Calculated properties

Q: What does HSE06 with spin-orbit coupling give for Zn3SbBr3 in Pm?
A: The coefficient of the k-linear term in the conduction-band-edge spin splitting calculated with HSE06 is 0.24 eV Å, the HSE06 overall share of conduction-band-edge spins along a single axis is 90 %, the Eg^dir − Eg (HSE06+SOC) is 0.00 eV, the overall uniaxial spin fraction at the valence band maximum in HSE06 is 99 %, the valley splitting at the valence band maximum (HSE06) is 0.000 meV and the Rashba character of the spin texture around the conduction band minimum in HSE06 is 78 %.